| formula | space group | system | method | calculated E_g (direct) [eV] |
|---|---|---|---|---|
| cadmium magnesium telluride (CdMgTe2) | P3m1, no. 156 | at a pressure of 1.5 GPa | GGA-PBEsol | 1.418 |